## gaseous AlMe3(thf)⁺, doublet, cation of: trimethyl(tetrahydrofuran)aluminium
ωB97X-D3(BJ) results
largest ∠C–Al–O: 109 deg